{"formula": "NiAs-type MgSe", "xc": "DD-RSH-CAM", "computed largest eigenvalue gap in the neighborhood of the Fermi level [eV]": 3.696, "computed energy of the lowest unoccupied state relative to the highest occupied state [eV]": 3.696, "lab value": "MgSe (zincblende, F-43m): band gap = 4.0 eV"}